Calculated properties

Calculations on H abstraction from CH3OH* forming CH3O* and H* on Mo(321) functionalized with 1.8 acac per nm² (1.67 nm² cell, acac: acetylacetonate) with RPBE//rev-vdW-DF2 (remark: the layer has a lower arrangement that the search missed; the clean surface's cell may differ in width) yield an energy of the transition state less that on the clean surface, both relative to the gas of 0.63 eV. With PBEsol at r²SCAN's lattice, we obtain for a silicon–vacancy defect pair (SiGa–VAs) in CuAu-type In0.5Ga0.5As (In and Ga in alternate (001) planes (the real alloy is mostly random), charge 0, Cs symmetry, local vibrational mode: the highest of 3) a harmonic wavenumber (64-site cell, one k-point) of 315 cm-1. With r²SCAN on r²SCAN+rVV10 geometries, we obtain for an O atom (in C2H5O; bonded to C, and to 2 Y of the surface) of reacted EtOH (split into C2H5O (on Y) and H (on O)) on bare bixbyite Y2O3(111) (coverage 0.52 per nm²) (remark: other products may be lower) a Bader charge of O (ground state) of -1.31 e, a Bader charge of O (with the core hole, counting its charge) of -0.75 e and an adsorbate's gain of Bader electrons with the core hole (which overstates the charge transfer) of 0.19. With harmonic transition-state theory on optB88-vdW//rev-vdW-DF2, we obtain for the elementary step CH2CHCH2* + O* → CH2CHCH* + OH* on Pt(111) (remark: the same calculation in rev-vdW-DF2 missed its lab check on barriers) a log10 of the forward rate constant in s⁻¹ (200 °C, per site at unit coverages) of -1.1, a log10 of the forward rate constant in s⁻¹ (300 °C, per site at unit coverages) of 1.5, a log10 of the forward rate constant in s⁻¹ (400 °C, per site at unit coverages) of 3.4 and a log10 of the backward rate constant in s⁻¹ (300 °C, per site at unit coverages) of 3.1. Calculations on a tin atom occupying a sulfur lattice site (SnS) in ordered ZnSe0.25S0.75 [P-43m] (an ordered alloy) with r²SCAN (remark: the spin is unsure) yield a local moment on the Sn atom (charge -1, in its PAW sphere) of 0.28 μB. With r²SCAN + Landauer transport, we obtain for S solute at the (10-13)[1-210] STGB in hcp Ru (substituting for Ru, 2.25 solute atoms per nm²) (remark: this method missed its lab check on pure metals' clean boundaries; the solute changed the boundary's structure; may not be converged) a specific resistance added to the clean boundary's of 0.135 fΩ m², a specific resistance of 0.453 fΩ m², a mean electron reflection probability of 44.3 % and a Landauer conductance per area of 0.9781 ×10¹⁵ S/m². Calculations on the gas-phase formation of AlCl3 and CH4 from Al(CH3)Cl2 and HCl by protonolysis with ωB97M-V//ωB97X-D3(BJ) yield a reaction enthalpy at 298 K of -137.2 kJ/mol, a Gibbs energy of reaction at 100 °C and 1 bar of -128.6 kJ/mol, a Gibbs energy of reaction at 200 °C and 1 bar of -126.3 kJ/mol, a Gibbs energy of reaction at 300 °C and 1 bar of -123.9 kJ/mol and a Gibbs energy of reaction at 400 °C and 1 bar of -121.4 kJ/mol. Calculations on vacancy-assisted cadmium migration in HfC [Fm-3m] (on C's site, paired with a vacancy of C, rich limits set by the pure elements or spontaneous vacancies, ignoring other compounds) with r²SCAN (remark: this method missed its lab check; diffusion in real samples may be far faster) yield an activation energy of diffusion with equilibrium vacancies (Hf-rich) of 3.73 eV and an activation energy of diffusion with equilibrium vacancies (C-rich) of 5.18 eV. With GGA-PBEsol, we obtain for diffusion of the pair of substitutional W and a vacancy on Al sites along the (211) twin boundary in θ-CuAl2 (remark: not checked against measurements; a lower path may exist) a migration barrier (along [01-1]) of 1.61 eV, a migration barrier (in the plane, perpendicular to [01-1]) of 1.61 eV, a migration barrier in the easiest direction minus the bulk's of 0.43 eV and a migration barrier in the easiest direction minus the bulk's, plus the segregation energy of -0.59 eV. Calculations on the S-for-N substitution at a threefold N bonded to three Ga, close to the interface between SiO2 and the polar faces of GaN (1.1 Å into the GaN from interface 2, the N face, (000-1), of GaN against SiO2) with HSE06 (remark: one site in one model) yield a net spin moment (charge state +1) of 1 μB, a length of the S atom's shortest bond, to Ga (charge state +1) of 2.220 Å, an intrinsic atomic orbital (IAO) charge of the S atom (charge state +1) of -0.14 e and a largest Hirshfeld spin of one atom, on O (charge state +1) of 0.76 μB. Calculations on the surface step SiCl3N(C(CH3)(NCH3))(CH3)* → SiCl2N(C(CH3)(NCH3))(CH3)* + Cl* on the Ni/Si-terminated NiSi(010) surface (axes b < a < c) with rev-vdW-DF2 (remark: this method missed its lab check; the saddle is mainly another motion than the bond's breaking) yield an energy of the transition state relative to the gas-phase reactant of -1.08 eV. With RPBE//rev-vdW-DF2, we obtain for SiH3SiH2SiH2 on PF3-covered, Si-terminated CoSi2(111) (PF3 coverage 1.8 nm⁻²) (1.12 nm² cell) (remark: the same calculation in rev-vdW-DF2 missed its lab check on clean surfaces; a pose with a barely broken bond is lower; an adsorbed state may be short-lived) a change in adsorption energy from the clean surface (positive if weaker) of 0.12 eV.